First-principles data

Formula; Space group; Theory; Average electron effective mass [m_0]
Li2CuCl3; Imm2, No. 44; r2SCAN; 0.46
sodium tricyanomethanide; P-1, No. 2; r2SCAN; 6.00
Tl2TcBr2Cl4; I4/mmm; r2SCAN+rVV10; 2.70
BaAg2SiTe2S2; C2; r2SCAN+rVV10; 0.50
Sr2YGaS5; Cmc21; r2SCAN; 0.37
Rb2CuNiO4; Fdd2, No. 43; r2SCAN+U; 2.00
Rb2CuPdF6; I4/mmm, No. 139; r2SCAN; 2.70
Tl3YU2Se6; C2/m, No. 12; r2SCAN+rVV10; 0.95
CaAl2Se4; Cccm, No. 66; r2SCAN+rVV10; 0.52
Na3La2TmTe6; C2/m; r2SCAN+rVV10; 0.52
Nb2TeO8; C2/m; r2SCAN; 0.77
C24H12Br2O6; P-1, No. 2; r2SCAN+rVV10; 4.20
Ra3Fe2O8; R-3m, No. 166; r2SCAN+U; 2.80
BaGaSbO5; C2/c; r2SCAN; 0.35
C12H8MnN10; P-1, No. 2; r2SCAN+rVV10; 6.00
AgBeCl4; I-4, No. 82; r2SCAN+rVV10; 5.10
SrMgP2O7; P21/c; r2SCAN; 0.50
Ca2RhH5; I4mm, No. 107; r2SCAN; 0.71
Li2PuBr6; P-31c, No. 163; r2SCAN+rVV10; 26.00
Ca5Si2N6; C2/m, No. 12; r2SCAN; 0.98
Bi4As2S3; P-3m1, No. 164; HSE06 + SOC; 0.22
Cs2N2Br; C2/m; r2SCAN+rVV10; 3.00
Cs3Tl3CaCl8; R-3m, No. 166; r2SCAN+rVV10; 0.74
MgMnF5; P-1, No. 2; r2SCAN+U; 3.40